Simulation summary

4H-metallic silver (0001) surface in P63/mmc, 16.9 Å film; PBE; density of electronic states g(E) within roughly 0.2 eV on either side of the Fermi level: 0.293 states/eV per atom
AlGaSb2 in P-4m2; HSE06 (remark: doubtful: it includes the strain energy of another functional's geometry); energy relative to the composition-weighted average of GaSb and AlSb in their F-43m forms: 2.728 meV/atom